La6SeSO6 (R3); r2SCAN; volume 21 Å³/atom
ScRh3Si7 (R-3c), Zn substituting for Si (9-fold site), 1 in 28; r2SCAN+SOC (remark: doubtful: it includes the strain energy of another functional's geometry); substitution energy 0.1 eV
ScRbGeBr6(11-20) (P312), 14.0 Å film; sX-LDA; calculated smallest direct gap 3.657 eV
Mo2Al intermetallic (P-3m1); PBEsol; density of states within about 0.2 eV of the Fermi level 0.507 states/eV per atom; mean Fermi velocity 5.892 10⁵ m/s; shear modulus (Hill average) 89.41 GPa; Young's modulus (Hill average) 236.0 GPa; elastic constant C11 371.9 GPa; elastic constant C12 178.8 GPa
Pd3NiSe6 (palladium nickel selenide) (R3), point defect Br_Se (site 1 of 2), 1 in 24; r2SCAN+rVV10; substitution energy -0.1 eV
La2Sn5 intermetallic (P2/m), neutral point defect N_i, 28-atom cell, La-rich; r2SCAN; defect formation energy -0.1 eV
3R beta-CuCNS (R3m), Ru substituting for Cu, 1 in 8; PBEsol; net spin moment of the cell 3 μB; largest spin moment on one atom 1.360 μB
ordered Ca5N2Se0.5S1.5 (P1); r2SCAN; energy of formation -1.5 eV/atom
GaAlSe3 (gallium aluminum selenide) (R3c); r2SCAN; hole mass (harmonic mean over directions) 0.482 m_e
ordered In0.5Ga0.5Bi (I-42d); r2SCAN+rVV10 (remark: doubtful: it includes the strain energy of another functional's geometry); energy of formation 0.0 eV/atom
Pt2B (platinum boride), slab cut parallel to the (010) plane, about 8 Å thick, with Ni for the outermost Pt; TM; density of states within about 0.2 eV of the Fermi level 0.504 states/eV per atom
ZrInSeS (R3m), (11-20) surface, 3.6 Å film; PBEsol; surface energy 0.6 J/m2
Ti5Te8 (titanium telluride) (C2/m); r2SCAN; lattice constant a 12.81 Å; lattice constant b 7.835 Å; lattice constant c 9.274 Å
ordered PbS0.5Se0.5(110) (I41/amd), 10.6 Å film; r2SCAN; surface energy 0.5 J/m2
Ba6Se4S (C2/m); r2SCAN; mean distance from S to its 6 nearest neighbours 3.243 Å; mean distance from Se to its 6 nearest neighbours 3.309 Å
Nb4CuSi (P4/mcc), Pd substituting for Cu, 1 in 8; PBEsol; density of states within about 0.4 eV of the Fermi level 0.879 states/eV per atom
B8N3P4As (Pmm2), point defect Al_B (site 1 of 6), 1 in 32; LDA (remark: doubtful: it includes the strain energy of another functional's geometry); substitution energy 0.3 eV
Ta2ZnCl6 (tantalum zinc chloride) (C2/m); HSE06+D3(BJ) (remark: doubtful: it includes the strain energy of another functional's geometry); energy of formation -1.1 eV/atom
YSc2Rh3 intermetallic (P4/mmm), neutral point defect Rh_Y, 24-atom cell; optPBE-vdW; density of states within about 0.4 eV of the Fermi level 0.594 states/eV per atom
USiS(100) (P4/nmm), 7.4 Å film; LDA; work function 3.9 eV
Co2HfSi2 (I4/mmm); LDA; density of states within about 0.4 eV of the Fermi level 0.572 states/eV per atom
TaRhCu4 intermetallic (F-43m), point defect Pd_Cu, 25% Pd; r2SCAN; lattice constant a 6.840 Å; mean distance from the doped site to its 6 nearest neighbours 2.441 Å; change in volume per atom 6.032 %
Sn2NbTe2S2Se2 (Cm); r2SCAN (remark: doubtful: it includes the strain energy of another functional's geometry); energy of mixing from NbSn2S4Se2 and NbSn2Te4Se2 in the C2/m structure -3.615 meV/atom
NaCl-type NaH; LDA; longitudinal speed of sound in a polycrystal 6.132 km/s; transverse speed of sound in a polycrystal 3.848 km/s; elastic Debye temperature 537.7 K
ordered Zr0.5Ti0.5Te2 (P2/m); rev-vdW-DF2 (remark: doubtful); density of states within about 0.4 eV of the Fermi level 0.451 states/eV per atom
ordered PtTe0.125Se0.875 (R3m); r2SCAN+D3(BJ); density of states within about 0.4 eV of the Fermi level 0.472 states/eV per atom; energy of mixing from PtTe and PtSe in the R-3m structure -0.494 meV/atom
ordered Mg0.5Cd0.5Pt2Ga (Cmmm); r2SCAN+rVV10; energy of formation -0.6 eV/atom
Mg3Pt12Ag intermetallic (P4/mmm); HSE06; density of states within about 0.4 eV of the Fermi level 0.619 states/eV per atom
ordered Al2Se2.5S0.5 (Cm); PBE0-1/3 (remark: doubtful: it includes the strain energy of another functional's geometry); energy of mixing from Al2S3 and Al2Se3 in the Imm2 structure 1.443 meV/atom
Mn2Ge (Fmmm); HISS; density of states within about 0.4 eV of the Fermi level 0.317 states/eV per atom; spin polarisation near the Fermi level -18.16 %; largest spin moment on one atom 4.349 μB
B1 ZrC, point defect Co_Zr, 1 in 16; r2SCAN; lattice constant a 4.683 Å; mean distance from the doped site to its 6 nearest neighbours 2.313 Å; change in volume per atom -1.798 %
InGaAlP3 (indium gallium aluminum phosphide) (Cc); HSE06; lattice constant a 6.866 Å; lattice constant b 11.91 Å; lattice constant c 6.864 Å; density 3.822 g/cm³; mean distance to the nearest neighbour 2.393 Å; β of the conventional cell 109.4 °